First-principles data

compound & space group & case & method & remark & result \\
\hline
ordered Mg$_{0.25}$Hg$_{0.75}$S & P-43m & - & r2SCAN meta-GGA & - & calculated direct gap E$_{g}$^dir 0.77 eV; calculated energy gap including spin-orbit interaction 0.74 eV \\
RuNbO4 & I41md & - & r2SCAN meta-GGA & - & ρ 6.39 g cm⁻³; formation energy with respect to competing phases 18 meV per atom; cohesive energy (E$_{coh}$) 6.13 eV atom⁻¹; N(E$_{F}$) 0.11 per eV per atom \\
Fe4CoGa & P4/mmm & - & r2SCAN meta-GGA & - & formation energy -0.08 eV atom⁻¹ \\
MgMnO3 & R-3 & neutral Mn vacancy, Mn-rich & r²SCAN+rVV10 & - & defect formation energy 11.45 eV \\
Ba$_{4}$Bi$_{3}$ & I-43d & - & r²SCAN+rVV10 & with most of the surface rearranged & ⟨γ⟩_Wulff 0.541 J/m^2; fraction of the Wulff shape covered by the predominant {hkl} family 40 %; flatness of the equilibrium crystal shape 1; elongation of the equilibrium crystal shape 1; sphericity Ψ of the equilibrium particle shape 0.96; ΔE$_{f}$ (5 nm particle) -0.988 eV atom⁻¹ \\
Sc$_{3}$CoGe$_{2}$(101) slab & Pnma & - & r2SCAN meta-GGA & - & work function Φ 3.18 eV \\
Rb2NaYI6 & Fm-3m & - & HSE06 hybrid DFT & - & calculated energy band gap 4.14 eV \\
VB$_{2}$O$_{4}$ & C2/c & - & HSE06 hybrid DFT & - & calculated energy band gap 4.87 eV \\
LaAsO4 & P21/c & (001) surface & r²SCAN+rVV10 & - & surface energy γ 0.82 J/m^2 \\
ScIrAl$_{5}$(001) slab & P4/mmm & - & the study of adsorption in HSE06+D4 (starting from r²SCAN's structures) & - & ΔE$_{ads}$ of Cl (HSE06-D4) -2.628 eV \\
ordered Mg$_{0.25}$Cd$_{0.75}$S(100) slab & Pmn2$_{1}$ & - & r2SCAN meta-GGA & - & surface energy γ 0.49 J/m^2 \\
Ta$_{4}$N$_{5}$ & I4/m & F interstitial (F$_\text{i}$) & DFT-LDA & - & E$_{b}$ of one added F atom 0.09 eV; ΔV on adding one F atom 5.3 Å3; Δμ$_{tot}$ of the cell upon incorporation of a single F atom 0.00 μ_B \\
NiGaGe(111) slab & F-43m & spin-unpolarized & r2SCAN meta-GGA & - & surface energy γ 1.10 J/m^2 \\
Ta4W2Mo3 & I4/mmm & (110) surface & r2SCAN meta-GGA & - & surface energy γ 3.01 J/m^2 \\
ordered PbZr$_{0.2}$Ti$_{0.8}$O$_{3}$ & Cmm2 & - & the study of doping limits (r²SCAN, against HSE06's band edges) & - & n-type pinning energy below the CBM 0.83 eV; VBM-referenced Fermi energy at the hole-doping limit 0.49 eV \\
Ca$_{5}$Zn$_{3}$(102) slab & I4/mcm & - & r2SCAN meta-GGA & - & surface energy γ 0.60 J/m^2 \\
Ti$_{8}$CN$_{2}$ & C2/m & - & r2SCAN meta-GGA & - & formation energy -0.92 eV atom⁻¹ \\
BiAsTeSe$_{2}$(0001) slab & R3m & - & r²SCAN+rVV10 & from the mean of two unlike faces & semi-local DFT electron affinity (EA) 4.59 eV; semilocal ionization energy 4.78 eV \\
TmTa2Fe9 & R-3m & - & r2SCAN meta-GGA & - & ρ 10.43 g cm⁻³; formation energy with respect to competing phases 5 meV per atom; N(E$_{F}$) 0.48 per eV per atom \\
Sc$_{3}$Ge$_{7}$ & Cmmm & - & r²SCAN+rVV10 & - & net spin moment 0.00 μB per atom \\
Sc$_{5}$Se$_{2}$ & C2/c & face: (1 1 0) & r2SCAN meta-GGA & - & area fraction of {110} facets in the Wulff shape 14 % \\
V$_{2}$FeB$_{2}$(201) slab & P4/mbm & - & r2SCAN meta-GGA & on (201), O next to V, H to B and V & r2SCAN H$_{2}$O* dissociation barrier 0.60 eV; E$_{TS}$ for H$_{2}$O dissociation in r2SCAN -0.285 eV \\
ordered In$_{0.5}$GaAl$_{0.5}$O$_{3}$ & C2/c & - & r2SCAN meta-GGA & - & high-frequency dielectric constant ε$_{∞}$ 3.65; lowest zone-center optical phonon frequency 81 cm^-1; maximum zone-center phonon frequency with LO-TO splitting 817 cm^-1 \\
CuIn$_{2}$AsTe$_{2}$ & I-4m2 & temperature: 300 & r2SCAN meta-GGA & - & four-phonon scattering rate of heat-carrying phonons normalized to their total rate at 300 K (Boltzmann equation, r2SCAN functional) 16.2 %; phonon mean free path at 50% cumulative lattice thermal conductivity at 300 K (BTE, r2SCAN) 118.4 nm \\
La$_{2}$SF$_{4}$ & P-3m1 & - & HSE06 hybrid DFT & - & calculated energy band gap 5.04 eV \\
Fe$_{4}$RhAl$_{2}$ & R-3m & - & r2SCAN meta-GGA & - & bulk modulus K 155 GPa \\
anti-K2NiF4-type Ba$_{4}$Bi$_{2}$O & - & - & r2SCAN meta-GGA & - & calculated energy band gap 0.91 eV \\
Sc3AlSi2 & Immm & - & r2SCAN meta-GGA & - & V/N 18.8 A^3/atom \\
Ni$_{27}$Si$_{36}$N & Cm & spin-unpolarized & r2SCAN meta-GGA & - & ρ 5.36 g cm⁻³; cohesive energy (E$_{coh}$) 5.03 eV atom⁻¹; N(E$_{F}$) 0.271 per eV per atom \\
Sr$_{5}$Cu$_{2}$O$_{8}$(101) slab & I4/mmm & - & PET-MAD, on structures that it relaxed and DFT didn't & on (101), next to O and Sr & machine-learned force field (MLFF) energy of side-by-side H$_{2}$ dissociation products at MLFF-optimized geometries -0.43 eV \\
CsHf$_{2}$Sb$_{3}$O$_{12}$ & R-3c & - & PBE0 & - & V/N 18.5 A^3/atom \\
AgAlSeS(010) slab & Cc & - & r²SCAN+rVV10 & - & surface energy γ 0.60 J/m^2 \\